DFT results

Formula	Space group	Case	Functional	Remark	Result
trirutile-type Bi2MgO6	-	under biaxial strain of +1% in the (001) plane, other dimensions fixed	PET-OMat-S (machine-learned potential)	-	lowest q = 0 optical phonon frequency ν_opt (minus sign if imaginary) 38.26 cm-1
hexagonal AgCo2CuO4	No. 187	-	DFT-r2SCAN	-	lowest q = 0 optical phonon frequency ν_opt (minus sign if imaginary) 50.30 cm-1
tetragonal GeMn3	No. 139	-	DFT-r2SCAN	not the ground state	lowest q = 0 optical phonon frequency ν_opt (minus sign if imaginary) 209.0 cm-1
monoclinic HfMg2O4	No. 12	under biaxial strain of -2.25% in the (100) plane, other dimensions fixed	DFT-r2SCAN	-	lowest q = 0 optical phonon frequency ν_opt (minus sign if imaginary) 157.7 cm-1; ε∞ (isotropic average) 3.204; direction-averaged n(0) 1.790